First-principles data

hybrid DFT (HSE06) run on Li₂InAlSe₄ in I4̄2m, Ti atom occupying an In lattice site, substituted fraction x = 1/4 finished: calculated gap between filled and empty levels = 2.139 eV, net spin moment of the cell = 1 μB, largest spin moment on one atom = 0.892 μB
hybrid DFT (HSE06) run on Ag₂HgGeSe₂Te₂ in C2, Na atom occupying an Ag lattice site, substituted fraction x = 1/8 finished: calculated widest gap near the Fermi level = 0.516 eV, calculated gap between filled and empty levels = 0.516 eV